DFT results

monoclinic zirconium oxide, nearest-neighbor Sr_Zr–V_O pair, charge -1, spin 1/2, on the O site with 3 Zr at a mean 2.09 Å, about C1 symmetry, nucleus: O with 4 Zr at 2.17 to 2.30 Å, 2.18 Å from the atom with the most spin by PBEsol on HSE06 geometries → ¹⁷O isotropic hyperfine coupling constant -23.3 MHz, ¹⁷O anisotropic HFCC A_aniso (A∥ = A_iso + 2A_aniso) -2.07 MHz, electric quadrupole interaction constant eQV_zz/h of O-17 -0.94 MHz, spin-up minus spin-down electron count in the atom's Voronoi cell 0.018 electrons
rutile germanium oxide, Y_Ge, charge 0, spin 1/2, about Cs symmetry, nucleus: O with 3 Ge at 1.88 to 1.93 Å, 2.58 Å from the atom with the most spin, mean of 2 alike by PBEsol on HSE06 geometries → ¹⁷O isotropic hyperfine coupling constant -3.37 MHz, ¹⁷O anisotropic HFCC A_aniso (A∥ = A_iso + 2A_aniso) -7.96 MHz, electric quadrupole interaction constant eQV_zz/h of O-17 6.95 MHz, spin-up minus spin-down electron count in the atom's Voronoi cell 0.048 electrons
rutile stannic oxide, W_Sn, charge +1, spin 1/2, about D2h symmetry, nucleus: O with 1 W at 1.95 Å and 2 Sn at 2.15 Å, 1.95 Å from the atom with the most spin, mean of 2 alike by DD-PBE0 on HSE06 geometries (remark: sensitive to the k-mesh) → ¹⁷O isotropic hyperfine coupling constant 2.11 MHz, ¹⁷O anisotropic HFCC A_aniso (A∥ = A_iso + 2A_aniso) 1.29 MHz, electric quadrupole interaction constant eQV_zz/h of O-17 3.96 MHz, spin-up minus spin-down electron count in the atom's Voronoi cell -0.004 electrons
theta-aluminium oxide, nearest-neighbor Ga_Al–V_Al pair, charge -2, spin 1/2, on the Al site with 4 O at a mean 1.77 Å and the Al site with 4 O at a mean 1.77 Å, about C1 symmetry, nucleus: O with 2 Al at 1.89 to 1.90 Å, with the most spin by PBEsol on HSE06 geometries → ¹⁷O isotropic hyperfine coupling constant -28.6 MHz, ¹⁷O anisotropic HFCC A_aniso (A∥ = A_iso + 2A_aniso) -106 MHz, electric quadrupole interaction constant eQV_zz/h of O-17 -11.7 MHz, spin-up minus spin-down electron count in the atom's Voronoi cell 0.719 electrons
hafnium dioxide (Pca21), nearest-neighbor Ti_Hf–H_i pair, charge -3, spin 1, about C1 symmetry, nucleus: O with 2 Hf at 1.99 to 2.06 Å and 1 Ti at 2.21 Å, 2.21 Å from the atom with the most spin by PBEsol on HSE06 geometries (remark: the electron may be partly the host's own) → ¹⁷O isotropic hyperfine coupling constant 1.95 MHz, ¹⁷O anisotropic HFCC A_aniso (A∥ = A_iso + 2A_aniso) -0.85 MHz, electric quadrupole interaction constant eQV_zz/h of O-17 1.26 MHz, spin-up minus spin-down electron count in the atom's Voronoi cell 0.038 electrons
β-Ga2O3 (C2/m), Sb on Ga's site, charge +1, spin 1/2, on the Ga site with 6 O at a mean 2.00 Å, about Cs symmetry, nucleus: O with 3 Ga at 1.89 to 2.15 Å and 1 Sb at 2.09 Å, 2.09 Å from the atom with the most spin by PBEsol on HSE06 geometries (remark: this charge is never the stable one) → ¹⁷O isotropic hyperfine coupling constant -73.1 MHz, ¹⁷O anisotropic HFCC A_aniso (A∥ = A_iso + 2A_aniso) -10.9 MHz, spin-up minus spin-down electron count in the atom's Voronoi cell 0.073 electrons
rock-salt magnesia, nearest-neighbor Ti_Mg–H_i pair, charge -1, spin 1, about C3v symmetry, nucleus: O with 6 Mg at 2.00 to 2.23 Å and 1 H at 2.05 Å, 3.74 Å from the atom with the most spin by DD-PBE0 on HSE06 geometries → ¹⁷O isotropic hyperfine coupling constant 3.00 MHz, ¹⁷O anisotropic HFCC A_aniso (A∥ = A_iso + 2A_aniso) 0.22 MHz, electric quadrupole interaction constant eQV_zz/h of O-17 1.65 MHz, spin-up minus spin-down electron count in the atom's Voronoi cell -0.005 electrons
hafnium zirconate (Pc), nearest-neighbor W_Hf–O_i pair, polar orthorhombic phase, Hf and Zr in alternate (001) planes, charge -1, spin 1/2, about C1 symmetry, nucleus: O with 1 W at 1.97 Å, 1 Hf at 2.07 Å and 1 Zr at 2.28 Å, 1.97 Å from the atom with the most spin by HSE06 → ¹⁷O isotropic hyperfine coupling constant 2.59 MHz, ¹⁷O anisotropic HFCC A_aniso (A∥ = A_iso + 2A_aniso) -5.71 MHz, electric quadrupole interaction constant eQV_zz/h of O-17 -2.45 MHz, asymmetry of the EFG tensor 0.75, spin-up minus spin-down electron count in the atom's Voronoi cell 0.040 electrons, p-projected spin magnetization within the atom's PAW sphere 0.010 electrons